r2SCAN on HSE06 geometries run on rutile TiO2 (space group P42/mnm), Fe on Ti's site, charge +2, spin 2, about Cs symmetry, nucleus: Ti with 6 O at 1.86 to 2.08 Å, 2.98 Å from the atom with the most spin (remark: hardly checked against measurements for such a metal; in a test radical the isotropic part was over 25% off the all-electron value) finished: A_iso(⁴⁷Ti) = -2.25 MHz, ⁴⁷Ti anisotropic hyperfine coupling b (A∥ = a + 2b) = -0.48 MHz